DFT results

With r²SCAN, we obtain for Hf2Sn2C (P6_3/mmc, no. 194) a bulk modulus of 120 GPa. Calculations on the (10-11) surface plane of SmPd2Pb (P6_3/mmc, no. 194) with r²SCAN yield a work function φ of 3.27 eV. With r²SCAN, we obtain for CaZn2N2 (P-3m1, no. 164) a theoretical density of 5.39 g/cm³, an energy relative to competing phases of -95 meV atom⁻¹ and an E_coh of 3.47 eV per atom. Calculations on La2PS (R-3m, no. 166) with r²SCAN yield a shear modulus G of 46 GPa and a modulus of elasticity of 115 GPa.